Simulation summary

formula, symmetry, case, method, density of states within about 0.2 eV of the Fermi level [states/eV per atom]
Au5Ag4Ge, P4/mmm, "(101) surface, 8.6 Å film", GGA-PBEsol, 0.339